First-principles data

Compound  System  Functional  Remark  d_avg of the bonds involved in the stretching mode [angstrom]
α-cristobalite SiO2(101) with 4.9 single silanols per nm²  band of the antisymmetric Si-O stretch of O bonded to two Si (one mode per cell) at the reacting site after the step O-H* + Si(nPr)Cl3 → O-SiCl3* + C3H8, 1.6 nm² cell  rev-vdW-DF2  the product may have lower forms  1.628
otherwise hydrogen-terminated Si(110) surface  band of the Ge-H stretch of GeH bonded to Ge and two Si (one mode per cell) at the reacting site before the step Cl* + H* → HCl(g) (at two bonded surface atoms (Ge-Cl and Ge-H)), cell covering 1.3 square nanometres  GGA-PBEsol  -  1.546